First-principles data

## lanthanum aluminum oxide (LaAlO3) (R-3c), nickel hopping between interstitial positions, rhombohedral, 2+ charge state
HSE results
remark: At the highest saddle the closed shell isn't the lowest electronic state; If the spin changes on the way, to 2 unpaired electrons, the barrier in r2SCAN could be as low as 2.36 eV; If the spin changes on the way, to 2 unpaired electrons, the barrier in HSE06 could be as low as 2.08 eV
energy barrier for migration along [1 2 -1]: 2.97 eV

## aluminium oxide (Al2O3), migration of the Si(Al)–V(Al) pair, θ-phase, 2- charge state
HSE results
remark: this method missed its lab check
migration energy barrier in the [0 1 0] direction: 3.54 eV

## SiC, Be migration by the interstitial mechanism, 3C, charge +2
r²SCAN results
remark: this method missed its lab check
ΔE_m for three-dimensional migration: 2.61 eV

## zinc(II) sulfide (ZnS), lithium hopping between interstitial positions, zinc-blende, 1+ charge state
CCSD(T) embedded in RPA+ results
remark: this method missed its lab check
ΔE_m for three-dimensional migration: 0.61 eV

## disilicon dinitride oxide (Si2N2O), iron hopping between interstitial positions, orthorhombic, 2+ charge state, unpaired electrons: 4
HSE results
remark: this method missed its lab check
migration energy barrier in the [0 0 1] direction: 0.60 eV

## HfO2, Co migration by the interstitial mechanism, monoclinic, charge +2, unpaired electrons: 1
r²SCAN results
remark: If the spin changes on the way, to 3 unpaired electrons, the barrier in r2SCAN could be as low as 3.10 eV; If the spin changes on the way, to 3 unpaired electrons, the barrier in HSE06 could be as low as 2.89 eV; this method missed its lab check
migration energy barrier in the [1 0 1] direction: 3.37 eV

## gallium(III) antimonide (GaSb), copper hopping between interstitial positions, 1+ charge state
RPA+ on r2SCAN's orbitals results
ΔE_m for three-dimensional migration: 0.15 eV

## boron monoarsenide (BAs), vanadium hopping between interstitial positions, zinc-blende, neutral charge state, unpaired electrons: 1
HSE results
remark: If the spin changes on the way, to 3 unpaired electrons, the barrier in r2SCAN could be as low as 2.75 eV; If the spin changes on the way, to 3 unpaired electrons, the barrier in HSE06 could be as low as 2.60 eV; this method missed its lab check
ΔE_m for three-dimensional migration: 3.06 eV

## Si2BAs (I-42d), arsenic hopping between interstitial positions, path: the easiest
r2SCAN on a learned potential's paths results
migration energy barrier: 0.83 eV

## tungsten disulphide (WS2) (P63/mmc), phosphorus hopping between interstitial positions, bulk 2H, 1- charge state
r²SCAN results
E_m in the (0 0 1) plane: 2.13 eV
3D migration energy E_m (upper bound): 4.47 eV

## nickel disilicide (NiSi2) (Fm-3m), vacancy-mediated vanadium diffusion on the nickel sublattice, fluorite-type
r²SCAN results
remark: The search reached its limit of time before it had tried every likely hop, so a lower path is likelier than usual; The final single points moved r2SCAN's barrier by +0.37 eV, so it depends on the k-points, or on which electronic state a run finds; In r2SCAN the search met a form with two or more host atoms on other elements' sites, 2.4 eV under the path's top
ΔE_m for 3D migration: 3.17 eV
highest TS energy among impurity hops: 3.00 eV

## CdMg2TeSe2 (Cmc21), selenium hopping between interstitial positions, path: the easiest
HSE06 on a learned potential's paths results
migration energy barrier: 0.49 eV

## bcc vanadium metal, vanadium hopping between interstitial positions, path: the easiest
r2SCAN on a learned potential's paths results
migration energy barrier: 0.00 eV

## zinc telluride (ZnTe), ruthenium hopping between interstitial positions, neutral charge state, unpaired electrons: 2
RPA+ on HSE06's orbitals results
remark: The search reached its limit of time before it had tried every likely hop, so a lower path is likelier than usual; this method missed its lab check
ΔE_m for three-dimensional migration: 0.78 eV

## ordered In0.5Ga0.5As, silver hopping between interstitial positions, ordered zinc-blende, 1+ charge state
RPA+ on r2SCAN's orbitals results
ΔE_m for three-dimensional migration: 0.35 eV

## gallia (Ga2O3) (C2/m), migration of the Cl(O)–V(O) pair, β-phase, 1+ charge state
HSE results
energy barrier for migration along [0 1 0]: 3.94 eV
highest TS energy among impurity hops: 3.25 eV

## gallium(III) phosphide (GaP), tantalum hopping between interstitial positions, 2+ charge state, unpaired electrons: 3
RPA+ on HSE06's orbitals results
remark: If the spin changes on the way, to 1 unpaired electrons, the barrier in r2SCAN could be as low as 1.89 eV; If the spin changes on the way, to 1 unpaired electrons, the barrier in HSE06 could be as low as 2.06 eV
ΔE_m for three-dimensional migration: 2.27 eV

## Si3N4, Cr migration by the interstitial mechanism, β-phase, charge +1, unpaired electrons: 5
r²SCAN results
remark: this method missed its lab check
migration energy barrier in the [0 0 1] direction: 0.13 eV

## ordered Cd0.25Zn0.75Se (P-43m), zinc diffusion via vacancies, ion charge: 2, path: the easiest
r2SCAN on a learned potential's paths results
migration energy barrier: 1.25 eV

## SnO2 (P42/mnm), Fe migration by the interstitial mechanism, rutile, charge +3, unpaired electrons: 5
HSE results
energy barrier for migration along [0 0 1]: 0.24 eV

## La2O3 (P-3m1), Sb migration by the interstitial mechanism, hexagonal, charge -1
HSE results
E_m in the (0 0 1) plane: 0.16 eV

## boron nitride (BN), lithium hopping between interstitial positions, zinc-blende, 1+ charge state
RPA+ on HSE06's orbitals results
remark: this method missed its lab check
ΔE_m for three-dimensional migration: 1.81 eV

## strontium titanium oxide (SrTiO3), lithium hopping between interstitial positions, tetragonal, 1+ charge state
RPA+ on HSE06's orbitals results
remark: this method missed its lab check
ΔE_m for three-dimensional migration: 0.78 eV

## yttrium oxide fluoride (YOF) (R-3m), migration of the Ca(Y)–V(Y) pair, rhombohedral, 4- charge state
r²SCAN results
remark: The guest and the vacancy have formal charges of one sign, so they may repel, and be kept together only by the definition
E_m in the (0 0 1) plane: 3.21 eV
highest TS energy among impurity hops: 2.91 eV
3D migration energy E_m (upper bound): 3.75 eV

## Sc2O3 (Ia-3), Mo migration by the interstitial mechanism, bixbyite, charge +2, unpaired electrons: 2
HSE results
ΔE_m for 3D migration: 2.59 eV

## Al6MoTi (P4/mmm), aluminum diffusion via vacancies, path: the easiest
r2SCAN on a learned potential's paths results
migration energy barrier: 1.56 eV

## elemental silicon (Si), boron hopping between interstitial positions, 1+ charge state
r²SCAN results
ΔE_m for 3D migration: 0.74 eV

## ZnO, La migration by the interstitial mechanism, wurtzite, charge +3
RPA+ on HSE06's orbitals results
remark: In r2SCAN a form with the displaced host atom further from the guest, or the host further rearranged, lies up to 0.5 eV below the lowest compact form; this method missed its lab check
ΔE_m for three-dimensional migration: 1.34 eV

## indium gallium zinc oxide (InGaZnO4) (P2/m), nitrogen hopping between interstitial positions, ordered crystalline, 1- charge state
HSE results
energy barrier for migration along [0 1 0]: 1.33 eV

## germanium oxide (GeO2), palladium hopping between interstitial positions, α-quartz, neutral charge state
RPA+ on r2SCAN's orbitals results
remark: this method missed its lab check
migration energy barrier in the [0 0 1] direction: 0.34 eV

## MoS2 (P63/mmc), Pd migration by the interstitial mechanism, bulk 2H, charge 0
r²SCAN results
E_m in the (0 0 1) plane: 0.59 eV

## CdTe (F-43m), Mg migration by the interstitial mechanism, zinc-blende, charge +2
HSE results
ΔE_m for 3D migration: 0.62 eV